First-principles data

RbAs2F7 (space group P1) | r2SCAN | mean atomic volume: 18.1 Å³ per atom
Bi₂PuO₄Cl (space group No. 123) | r2SCAN | mean atomic volume: 17.2 Å³ per atom